DFT results

We ran LAK on r2SCAN geometries on a Ga atom (bonded to 4 O at 1.82 to 1.87 Å) (the lower in coupling of 2 such) in amorphous InGaZnO4 of low density (4.75 g/cm³) (defect-free, quenched sample 3) (remark: such values missed their lab check; a learned potential made the glass) and found that its quadrupole coupling C_Q of ⁷¹Ga is 8.7 MHz.